DFT results

We ran perturbation theory for the dielectric response (r2SCAN) on orthorhombic Ba<sub>2</sub>MgP<sub>2</sub> in Ibam, orthorhombic and found that its clamped-ion dielectric constant ε<sub>∞</sub> for polaron modeling is 7.62.

When chalcopyrite AgAlSe2 in I-42d is calculated with perturbation theory for the dielectric response (r2SCAN), the clamped-ion dielectric constant ε<sub>∞</sub> for polaron modeling is 6.13.

When rhombohedral RbCa<sub>4</sub>P<sub>3</sub> in R-3m, rhombohedral is calculated with perturbation theory for the dielectric response (r2SCAN), the clamped-ion dielectric constant ε<sub>∞</sub> for polaron modeling is 5.35.

When tetragonal NaZnP in P4/nmm, tetragonal is calculated with r2SCAN, the clamped-ion dielectric constant ε<sub>∞</sub> for polaron modeling is 7.86 and the static dielectric constant ε<sub>0</sub> in the Fröhlich polaron model is 15.7.

We ran perturbation theory for the dielectric response (r2SCAN) on trigonal Zn<sub>5</sub>Sb<sub>2</sub>Br<sub>4</sub> in P31m, trigonal and found that its clamped-ion dielectric constant ε<sub>∞</sub> for polaron modeling is 5.53.

When orthorhombic Ca<sub>2</sub>ZnP<sub>2</sub> in Cmc2<sub>1</sub>, orthorhombic is calculated with r2SCAN, the clamped-ion dielectric constant ε<sub>∞</sub> for polaron modeling is 8.39 and the static dielectric constant ε<sub>0</sub> in the Fröhlich polaron model is 15.9.

When tetragonal CaBe<sub>2</sub>N<sub>2</sub> in I4/mcm, tetragonal is calculated with r2SCAN, the clamped-ion dielectric constant ε<sub>∞</sub> for polaron modeling is 4.77 and the static dielectric constant ε<sub>0</sub> in the Fröhlich polaron model is 14.0.